Computed values

crystal	symmetry	case	functional	V/N [Å³/atom]
Sr4Ni3PdIn4	Pm	-1% biaxial strain in the (010) plane	GGA-PBEsol	23
hexagonal Ga2InB3N6	#189	-	HSE06+D3	14